Computed values

WC-type VN (uniaxial strain ∥ [1-100]: +3%, transverse dimensions constant) was studied in SevenNet-l3i5 (machine-learned potential) (remark: without LO-TO splitting), where its top optical phonon equals 433 cm⁻¹.